Computed values

Q: What does RPBE ΔSCF on r2SCAN+rVV10 geometries give for a C atom (bonded to H and 2 C, and to Mo of the surface; C-C 1.43 to 1.45 Å, C-surface Mo 2.20 Å; one of 2 alike) of intact adsorbed pyridine on uncovered (110) face of molybdenum (coverage 0.89 per nm²) (remark: its lab check passed, but had no case like this)?
A: The core-level C 1s binding energy (from the Fermi level, calibrated to one measured line) is 284.00 eV.

Q: What does B3LYP-D4/C-PCM give for the first intermediate in the aqueous cleavage of the Si-O bond of Si(OH)3-OB(OH)2 (a cluster model of borosilicate glass) by water (helped by H3PO4) (3 further explicit waters, etchant at 1 mol/L, associative path; at this point: adduct)?
A: The Si-O distance (bond to the leaving group) is 1.737 Å.

Q: What does RPBE give for substitutional In in alpha-wolfram (remark: the same calculation in PBEsol missed its lab check)?
A: The relaxation volume is 3.9 Å³, the slope of the formation energy with tensile biaxial strain in the (110) plane is -85 meV/% and the slope of the formation energy with tensile strain under uniaxial stress along [100] is -32 meV/%.

Q: What does HSE06 + Boltzmann transport with a constant mean free path give for LaCoSi3 (I4mm) (r2SCAN structure) (remark: the same calculation in r2SCAN missed its lab check)?
A: The apparent carrier density from the size of the mean Hall coefficient at 295 K is 24.7 ×10²² cm⁻³ and the Hall mobility at 295 K per nm of mean free path is 0.144 cm²/(V s).

Q: What does RPBE ΔSCF on r2SCAN+rVV10 geometries give for an O atom (bonded to Ru, and to Ti of the surface; one of 2 alike) of intact adsorbed RuO4 on (111)-oriented TiN with O on every N site of the next growth layer and H attached to one of every three such O atoms (coverage 1.08 per nm²) (remark: its lab check passed, but had no case like this; an idealized termination; partly dissociated, with a bond stretched by over 18%; a bond of the surface opens)?
A: The core-level O 1s binding energy (from the Fermi level, calibrated to one measured line) is 529.95 eV.

Task: estimate the DD-RSH-CAM result for a Pd-on-Zr substitution in zirconium(IV) oxide (Pca2₁, #29).
Answer: lowest stable charge -4 e

Task: estimate the HSE06 on r2SCAN geometries result for an In atom (bonded to 5 O; 3.75 Å from the defect) at interstitial H (charge -1; as a hydroxyl; nearest metals In at 2.7 Å, In at 2.9 Å, In at 2.9 Å, In at 3.0 Å and In at 3.2 Å) in amorphous In₂O₃ (remark: such values missed their lab check, which had only other elements; a learned potential made the glass; the structure isn't a minimum in HSE06; it may ionize in a larger cell; metals trap two of the electrons, and in HSE06 such forms are almost never as stable as charge +1; includes a lasting rearrangement of the glass).
Answer: quadrupole coupling C_Q of ¹¹⁵In -174 MHz

Q: What does r2SCAN+rVV10 give for rutile TiO₂ ((100) film clamped to the lattice of IrO2, space group Pnn2, the ideal rutile cell's axes) (remark: not checked against measurements; undoped rutile TiO2 comes out much too soft)?
A: The mean polar displacement of Ti along a is 0.000 Å, the mean polar displacement of Ti along b is 0.000 Å and the mean polar displacement of Ti along c is 0.212 Å.

Q: What does RPBE//r2SCAN+rVV10 give for the ligand transfer F* + HCl → Cl* + HF, which hands Cl to a top Li atom (originally bonded to 5 F) on LiF(100) (1.18 nm² cell) (remark: not checked against measurements)?
A: The adsorption energy before reaction (negative if bound) is -0.05 eV, the reaction energy (from the separated reactants to the separated products) is 0.46 eV, the reaction energy (from the separated reactants to the adsorbed products, before desorption) is 0.25 eV and the desorption energy of the gaseous product is 0.21 eV.

Q: What does r2SCAN+rVV10//rev-vdW-DF2 give for the reaction Co(acac)2(g) + 2 SiH3N(CH3)2(g) → CoSi2(s) + 2 CH3NCH2(g) + 3 C2H2(g) + 4 CO(g) + 8 H2(g) (acac: acetylacetonate) (remark: this method missed its lab check, putting depositions too far uphill)?
A: The electronic reaction energy is 16.28 eV, the reaction free energy with each gas at 1 bar (200 °C) is 5.11 eV, the reaction free energy with each gas at 1 bar (300 °C) is 3.18 eV and the reaction free energy with each gas at 1 bar (400 °C) is 1.22 eV.

Task: estimate the PBEsol on r2SCAN geometries result for a Cu-on-Ni substitution in nickel monoaluminide (Pm-3m, #221) (rich limits set by the pure elements or spontaneous vacancies, ignoring other compounds) (remark: not checked against measurements).
Answer: solution energy (Ni-rich, Cu from bulk Cu) 0.79 eV and solution energy (Al-rich, Cu from bulk Cu) -0.33 eV

Q: What does RPBE//r2SCAN+rVV10 give for the removal of one surface atom as AlF3(g) on rearranged F-bearing amorphous Al₂O₃ surface at an adsorbed HF coverage of 3.6 nm⁻² (1.11 nm² cell) (remark: not checked against measurements; a rebuilt layer, which a real surface needn't reach; an upper bound; one patch of a glass that a learned potential made)?
A: The removal energy (at the easiest site found, with any ligands taken from the surface) is 2.28 eV.

Task: estimate the PBE0-D3(BJ) on a saddle from the learned potential OrbMol-v2 result for the gas-phase silylation In(CH3)3 + Si2H6 → In(SiH3)(CH3)2 + SiH3CH3 (remark: not checked against measurements; DFT didn't confirm this saddle).
Answer: transition-state electronic energy relative to the separated reactants (singlet path) 124.1 kJ/mol

Task: estimate the rev-vdW-DF2 result for the band of the Si-H stretch of SiH bonded to three Si (2 modes per cell) at the reacting site before the step Si-H* + SiMe3Cl → Si-SiMe3* + HCl on Si(100)-(2×1)-H phase with all dimers doubly occupied as H–Si–Si–H (1.2 nm² cell).
Answer: harmonic wavenumber (intensity-weighted mean) 2081 cm-1

Q: What does DFT-r2SCAN give for a single vacancy in face-centered cubic metallic silver (in the lowest form on its migration path) (remark: the same calculation in PBEsol missed its lab check)?
A: The relaxation volume is -5.7 Å³.

Task: estimate the r2SCAN+rVV10 result for anatase TiO₂ (101) (bulk I41/amd, free-standing slab, 4 cation layers) (2×1 cell, with 2 HF taken up on each face per 39 Å² cell) (remark: not checked against measurements; sensitive to the arrangement of H; the k-mesh can miss a band edge).
Answer: ionisation energy (mean of both faces) 7.90 eV, electron affinity (mean of both faces) 5.04 eV and theoretical band gap (counting any surface states) 2.87 eV

Task: estimate the scalar-relativistic Hartree-Fock result for an isolated neutral O–Zn atom pair (lowest electronic state found, classical scattering by the repulsive part of the potential, by centre-of-mass energy) (remark: not checked against measurements).
Answer: momentum-transfer cross section (at 100 eV) 2.27 Å², momentum-transfer cross section (at 300 eV) 1.27 Å², momentum-transfer cross section (at 1000 eV) 0.617 Å² and momentum-transfer cross section (at 3000 eV) 0.279 Å²

Task: estimate the HSE06 (partly with r2SCAN force constants) + T-matrix and Boltzmann transport result for Na in an interstitial position in 4H-carborundum (P6₃mc, #186) (4H polytype, charge +1, no free-carrier scattering, 1e20 defects/cm³, averaged over directions) (remark: the same calculation in r2SCAN missed its lab check on dopants that give free carriers; the defect's scattering is probably a little low; from a small supercell, whose images affect the defect strongly).
Answer: lattice thermal conductivity at 300 K (free paths limited by boundaries to 20 nm) 25.8 W/(m K), lattice thermal conductivity at 300 K (free paths limited by boundaries to 100 nm) 61.9 W/(m K) and lattice thermal conductivity at 300 K (free paths limited by boundaries to 1000 nm) 148 W/(m K)

Task: estimate the DFT-HSE06 result for an As-on-Si substitution neighboring a F-on-O substitution in alpha-quartz silicon(IV) oxide (P3₂21, #154) (in its lowest form at each charge) (remark: not checked against measurements).
Answer: change in formation energy at a hydrostatic volume change of -1.5% (charge -2, Fermi level at the valence band top) 38 meV, change in formation energy at a hydrostatic volume change of +1.5% (charge -2, Fermi level at the valence band top) -45 meV, change in formation energy at -2% biaxial strain in the (001) plane (charge -2, Fermi level at the valence band top) 145 meV, change in formation energy at -1% strain under uniaxial stress along [100] in the most favourable orientation (charge -2, Fermi level at the valence band top) 7 meV and change in formation energy at +1% strain under uniaxial stress along [100] in the most favourable orientation (charge -2, Fermi level at the valence band top) -112 meV

Q: What does LAK on r2SCAN geometries give for an In atom (neighbours O at 2.09, 2.17, 2.18, 2.22, 2.23 and 2.30 Å; nearest metal In at 3.22 Å; 7.03 Å from the defect) at an O vacancy holding one H (charge 0; as H on metal; the missing O was bonded to 2 In and 2 Ga; nearest metals Ga at 2.0 Å, In at 2.3 Å, Ga at 2.4 Å, In at 2.4 Å and Ga at 3.4 Å) in amorphous indium-gallium oxide (3:1 In:Ga) (remark: a learned potential made the glass; it may ionize in a larger cell; this form is never the stable one in HSE06)?
A: The net s spin on the atom (in its PAW sphere) is 0.002 electrons, the net p spin on the atom (in its PAW sphere) is 0.000 electrons and the net d spin on the atom (in its PAW sphere) is 0.000 electrons.

Q: What does HSE06 on r2SCAN geometries give for an In atom (bonded to 6 O at 2.01 to 2.48 Å) in amorphous 2:1:2 indium-gallium-zinc oxide (defect-free, quenched sample 4) (remark: such values missed their lab check, which had only other elements; a learned potential made the glass)?
A: The quadrupole coupling C_Q of ¹¹⁵In is -392 MHz.

Task: estimate the ωB97M-V/SMD//B3LYP-D4 with 12 explicit outer waters plus a DLPNO-CCSD(T) correction found without them result for the acid ionization [Ta(C₆H₄O₂)(OH)₃(H₂O)](aq) ⇌ H⁺(aq) + [TaO(C₆H₄O₂)(OH)₂(H₂O)]⁻(aq) (ligand, in any protonation state: catecholate) (remark: the same calculation in ωB97M-V/SMD missed its lab check; the method's mean absolute error on like measurements is 1.9 log units).
Answer: pKa at 25 °C 1.6

Q: What does r2SCAN+rVV10//rev-vdW-DF2 give for CHNH₂ on the Mo/Si-terminated (110) surface of tetragonal MoSi₂ (remark: the same calculation in rev-vdW-DF2 missed its lab check)?
A: The formation energy (against CH4(g), NH3(g) and H2(g)) is 0.94 eV.

Q: What does r2SCAN + SOC + Boltzmann transport with a constant relaxation time give for LuNiSi₂ (Cmcm, #63) (r2SCAN structure, axes a < c < b) (remark: the same calculation in r2SCAN missed its lab check on Hall coefficients for a constant mean free path; a component's sign depends on the scattering that is assumed)?
A: The ordinary weak-field Hall coefficient at 295 K (negative if electron-like) (field along a) is 3.18 ×10⁻¹⁰ m³/C, the ordinary weak-field Hall coefficient at 295 K (negative if electron-like) (field along b) is -0.037 ×10⁻¹⁰ m³/C, the ordinary weak-field Hall coefficient at 295 K (negative if electron-like) (field along c) is 1.96 ×10⁻¹⁰ m³/C and the ordinary weak-field Hall coefficient at 295 K (negative if electron-like) (averaged over directions) is 1.70 ×10⁻¹⁰ m³/C.

Task: estimate the HSE06 on r2SCAN+rVV10 geometries result for Si in place of Hf at the 180° domain wall on (010) in polar orthorhombic (Pca21) Hf0.5Zr0.5O2 (with the tetragonal pattern kept and the polar layers in register, cations ordered in planes that alternate along c, at -2% biaxial strain across the polar axis, charge 0, defect at (0, 0, 0) of the non-polar parent's cell, one defect per 53 Å² of wall, wall moving with oxygen staying in its cation tetrahedron) (remark: not checked against measurements; the wall slides freely from some places; corrected for a drift in the clean cell's energy).
Answer: barrier for the wall to step through the defect (easier direction) 0.133 eV, barrier for the wall to step through the defect (harder direction) 0.536 eV, highest overall climb for the wall to pass the defect (easier direction) 0.887 eV and highest overall climb for the wall to pass the defect (harder direction) 0.892 eV

Q: What does r2SCAN+rVV10 give for a 5-layer stack of BN in Ab Bc Cb Ba Ac stacking (sites lettered from the bottom, anions in capitals)?
A: The lattice constant (fixed at the lone layer's) is 2.498 Å.

Task: estimate the rev-vdW-DF2 result for hydrogen adatom on CH-precovered iridium (111) (7.8 × 10¹⁴ CH per cm²) (1.03 nm² cell).
Answer: shortest bond from adsorbate H to surface Ir 1.60 Å

Q: What does DFT-HSE06 give for an oxygen divacancy in monoclinic hafnium(IV) oxide (in its lowest form at each charge) (remark: the pair may not be bound; the supercell may bias an open shell's anisotropy; not checked against measurements)?
A: The change in formation energy at a hydrostatic volume change of -1.5% (charge +3, Fermi level at the valence band top) is -17 meV, the change in formation energy at a hydrostatic volume change of +1.5% (charge +3, Fermi level at the valence band top) is -34 meV, the change in formation energy at -2% biaxial strain in the (001) plane (charge +3, Fermi level at the valence band top) is -304 meV, the change in formation energy at +2% biaxial strain in the (001) plane (charge +3, Fermi level at the valence band top) is -4 meV, the change in formation energy at -1% strain under uniaxial stress along [100] (charge +3, Fermi level at the valence band top) is -94 meV and the change in formation energy at +1% strain under uniaxial stress along [100] (charge +3, Fermi level at the valence band top) is 77 meV.

Q: What does r2SCAN+rVV10//rev-vdW-DF2 give for the (10-10) vanadium disilicide surface (P6₂22, #180) (outer planes as cut: Si2/V/Si2/Si at depths of 0.0/0.6/1.3/1.9 Å) (remark: not checked against measurements)?
A: The surface energy (at mid-range chemical potentials) is 2.64 J/m².

Q: What does PBE0-D3(BJ)//ωB97X-D3(BJ) give for an intermediate of the gas-phase addition MoO2Cl2 + HCHO → Mo(HCOO)(OH)Cl2 (singlet, whose only reacting bonds are the old H-C and the new C-O) (remark: not checked against measurements)?
A: The enthalpy at 298 K relative to the separated reactants is -8.5 kJ/mol.

Task: estimate the DFT-PBEsol result for polar orthorhombic (Pca21) ZrO2 with Ge on 3.12% of the cation sites and uncompensated vacancies on 3.12% of the O sites (stress-free, one quasi-random Zr31GeO62 cell, uniform polarization reversal through the tetragonal structure) (remark: not checked against measurements).
Answer: switching barrier 32.4 meV per formula unit, energy of the reversed state relative to the start, with the dopants left in place 23.4 meV per formula unit and spontaneous polarization (half the charge switched along c) 48.8 μC/cm²

Q: What does one-shot HSE06 on r2SCAN+rVV10 orbitals and geometries give for a Pca2_1 Hf₀.₅Zr₀.₅O₂ (101) slab in vacuum (12 cation layers) (polar axis c, Hf and Zr in alternate planes, bare) (remark: not checked against measurements)?
A: The energy of the crystal that it was cut from relative to the bulk monoclinic (P21/c) phase is 66.1 meV per cation.